crystal, case, theory, remark, s-channel spin population in the atom's projector augmented-wave sphere [electrons], atomic p spin population (PAW sphere) [electrons], l = 2 spin population in the atom's PAW augmentation sphere [electrons]
amorphous InGaZnO4 (cooled at 270 K/ps), "In atom (neighbours O at 2.02, 2.10, 2.13, 2.14 and 2.40 Å; nearest metal Zn at 2.90 Å; 2.48 Å from the defect) at an O vacancy (charge +1; the missing O was bonded to 2 In and 1 Zn; nearest metals Zn at 1.9 Å, In at 2.2 Å, In at 2.5 Å, Zn at 2.8 Å and Zn at 3.1 Å)", HSE06 on r2SCAN geometries, a learned potential made the glass; this form is never the stable one in HSE06, 0.002, 0.000, 0.000